First-principles data

Q: What does DFT (r2SCAN) give for tetragonal Rh₂TiGe (space group I4/mmm, No. 139)?
A: The elastic constant (C11) is 294 GPa, the elastic constant (C12) is 210 GPa, the elastic constant (C13) is 162 GPa, the elastic constant (C33) is 346 GPa, the elastic constant (C44) is 65.4 GPa and the elastic constant (C66) is 171 GPa.

Q: What does DFT (r2SCAN) give for tetragonal ZrNiP₂ (space group P4/nmm, No. 129)?
A: The elastic constant (C11) is 274 GPa, the elastic constant (C12) is 93.2 GPa, the elastic constant (C13) is 116 GPa, the elastic constant (C33) is 261 GPa, the elastic constant (C44) is 78.8 GPa and the elastic constant (C66) is 92.2 GPa.

Q: What does r2SCAN+rVV10 give for monoclinic Y₆Sb₂As₃Te (space group C2/m, No. 12)?
A: The elastic constant (C44) is 76.7 GPa, the elastic constant (C55) is 43.0 GPa, the elastic constant (C66) is 39.3 GPa, the elastic constant (C15) is 17.0 GPa, the elastic constant (C25) is -10.1 GPa and the elastic constant (C35) is -8.1 GPa.

Task: estimate the DFT (r2SCAN) result for orthorhombic ScZrP (space group Pnma, No. 62).
Answer: elastic constant (C44) 78.9 GPa, elastic constant (C55) 65.8 GPa and elastic constant (C66) 100 GPa

Task: estimate the DFT (r2SCAN) result for monoclinic YTiF₇ (space group P2₁/c, No. 14).
Answer: elastic constant (C11) 111 GPa, elastic constant (C12) 30.0 GPa, elastic constant (C13) 45.8 GPa, elastic constant (C22) 76.7 GPa, elastic constant (C23) 39.6 GPa and elastic constant (C33) 108 GPa

Q: What does DFT (r2SCAN) give for triclinic La₄Cu₆MgS₁₀ (space group P-1, No. 2)?
A: The elastic constant (C24) is 0.2 GPa, the elastic constant (C25) is -4.4 GPa, the elastic constant (C26) is -0.1 GPa, the elastic constant (C34) is 3.7 GPa, the elastic constant (C35) is 4.1 GPa and the elastic constant (C36) is -6.0 GPa.

Q: What does DFT (r2SCAN) give for monoclinic LiCaMgSiN₃ (space group C2/m, No. 12)?
A: The elastic constant (C44) is 53.1 GPa, the elastic constant (C55) is 83.9 GPa, the elastic constant (C66) is 71.7 GPa, the elastic constant (C15) is -15.0 GPa, the elastic constant (C25) is -5.9 GPa and the elastic constant (C35) is -1.2 GPa.

Q: What does DFT (r2SCAN) give for monoclinic WO₃ (space group P2₁/c, No. 14)?
A: The elastic constant (C11) is 167 GPa, the elastic constant (C12) is 7.0 GPa, the elastic constant (C13) is 52.2 GPa, the elastic constant (C22) is 93.4 GPa, the elastic constant (C23) is 6.7 GPa and the elastic constant (C33) is 93.2 GPa.

Task: estimate the DFT (r2SCAN) result for Ni5Ge (space group C2/m).
Answer: elastic constant (C44) 110 GPa, elastic constant (C55) 70.1 GPa, elastic constant (C66) 118 GPa, elastic constant (C15) 40.8 GPa, elastic constant (C25) 1.9 GPa and elastic constant (C35) -37.9 GPa

Q: What does DFT (r2SCAN) give for monoclinic Na₂TiO₃ (space group C2/c, No. 15)?
A: The elastic constant (C11) is 147 GPa, the elastic constant (C12) is 45.8 GPa, the elastic constant (C13) is 46.2 GPa, the elastic constant (C22) is 99.5 GPa, the elastic constant (C23) is 67.4 GPa and the elastic constant (C33) is 146 GPa.

Q: What does DFT (r2SCAN) give for cubic Sc₃BBi (space group Pm-3m, No. 221)?
A: The elastic constant (C11) is 190 GPa, the elastic constant (C12) is 28.8 GPa and the elastic constant (C44) is 59.4 GPa.

Q: What does DFT (r2SCAN) give for tetragonal NbPd₅P (space group P4/mmm, No. 123)?
A: The elastic constant (C11) is 229 GPa, the elastic constant (C12) is 181 GPa, the elastic constant (C13) is 158 GPa, the elastic constant (C33) is 263 GPa, the elastic constant (C44) is 54.7 GPa and the elastic constant (C66) is 69.4 GPa.